| compound | space group | system | method | remark | result |
|---|---|---|---|---|---|
| Si(100)-(2×1), with one H on each dimer atom | - | C atom (in C3H7O; bonded to H, O and 2 C) of reacted acetone (turned into C3H7O (with H from the slab, on Si)), coverage 0.85 per nm² | r²SCAN+rVV10 | other products may be lower | length of the C–H bond 1.10 Å; length of the C–O bond 1.44 Å; lower end of the C–C bond-length range 1.51 Å; max. C-C bond distance 1.52 Å; height h above the top non-H atom of the adsorbate-free slab 2.0 Å |
| bare Ir(111) | - | C atom (bonded to H and 2 C, and to 2 Ir of the surface) of intact adsorbed RuCp2, coverage 0.98 per nm² | r²SCAN+rVV10 | partly dissociated, with a bond stretched by over 18%; at best metastable, as a reacted form is lower | length of the C–H bond 1.15 Å; lower end of the C–C bond-length range 1.48 Å; max. C-C bond distance 1.51 Å; shortest C–Ir bond length to the surface 2.21 Å; longest C–Ir(surf) bond length 2.38 Å; height h above the top non-H atom of the adsorbate-free slab 1.9 Å |
| α-quartz silicon dioxide | P3221 | defect pair of C substituting for Si and a H interstitial defect, q = -1, point group C1 | RPBE at r²SCAN's lattice | - | bond length r(C–H) in the defect centre 1.099 Å |
| Ru(0001) surface with a 1/4 ML p(2×2) oxygen adlayer in hcp hollow sites | - | C atom (bonded to H, 2 C and Pt; one of 2 alike) of intact adsorbed Pt(MeCp)Me3, coverage = 0.99/nm2 | r²SCAN+rVV10 | partly dissociated, with a bond stretched by over 18% | length of the C–H bond 1.08 Å; lower end of the C–C bond-length range 1.40 Å; max. C-C bond distance 1.45 Å; length of the C–Pt bond 2.34 Å; height h above the top non-H atom of the adsorbate-free slab 2.9 Å |
| hydroxylated monoclinic ZrO2(-111), with 4.5 bridging OH per nm² | - | C atom (in C4H10O3P; bonded to 2 H and 2 C; one of 2 alike) of reacted BuPO3H2 (split into C4H10O3P (on Zr) and H (on O)), coverage 0.75 per nm² | r²SCAN+rVV10 | other products may be lower | length of the C–H bond 1.10 Å; bond distance R(C–C) 1.52 Å; height h above the top non-H atom of the adsorbate-free slab 3.6 Å |
| bare TiN(100) | - | C atom (bonded to H and 2 C, and to Ti of the surface; one of 2 alike) of intact adsorbed benzaldehyde, coverage 0.86 per nm² | r²SCAN+rVV10 | - | length of the C–H bond 1.09 Å; lower end of the C–C bond-length range 1.42 Å; max. C-C bond distance 1.43 Å; adsorbate–substrate bond distance d(C–Ti) 2.68 Å; height h above the top non-H atom of the adsorbate-free slab 2.5 Å |
| α-Al2O3 (0001) (hydroxylated, bridging OH: 15.3 nm⁻²) | - | C atom (bonded to 3 H and Al; one of 3 alike) of intact adsorbed AlMe3, coverage = 0.73/nm2 | r²SCAN+rVV10 | - | length of the C–H bond 1.10 Å; length of the C–Al bond 2.00 Å; height h above the top non-H atom of the adsorbate-free slab 2.7 Å |
| HfO2(-111) (monoclinic, hydroxylated, 2.3 terminal OH nm⁻² + 2.3 bridging OH nm⁻²) | - | C atom (in C9H17HfN2O3; bonded to H, 2 C and Hf; one of 5 alike) of the adsorbed product of the step O-Hf(C5H5)(NMe2)2* + O3 → O-Hf(C5H5)(NMe2)(NMeCH2-OOOH)* (earlier: HfCp(NMe2)3 binds at O-H and loses NMe2 as HNMe2), coverage = 0.76/nm2 | r²SCAN+rVV10 | the product may have lower forms | length of the C–H bond 1.07 Å; bond distance R(C–C) 1.41 Å; length of the C–Hf bond 2.60 Å; height h above the top non-H atom of the adsorbate-free slab 3.1 Å |
| half-monolayer (2×1) phase of O in triply coordinated sites on Mo(110) | - | C atom (bonded to H, 2 C and Hf; one of 5 alike) of intact adsorbed HfCp(NMe2)3, coverage = 0.89/nm2 | r²SCAN+rVV10 | at best metastable, as a reacted form is lower | length of the C–H bond 1.08 Å; lower end of the C–C bond-length range 1.41 Å; max. C-C bond distance 1.42 Å; length of the C–Hf bond 2.55 Å; height h above the top non-H atom of the adsorbate-free slab 4.1 Å |
| clean W(110) surface | - | C atom (in C4H4; bonded to H and C, and to 2 W of the surface) of reacted thiophene (split into C4H4 (on W) and S (on W)), coverage = 0.88/nm2 | r²SCAN+rVV10 | other products may be lower | length of the C–H bond 1.09 Å; bond distance R(C–C) 1.44 Å; shortest C–W bond length to the surface 2.12 Å; longest C–W(surf) bond length 2.27 Å; height h above the top non-H atom of the adsorbate-free slab 1.8 Å |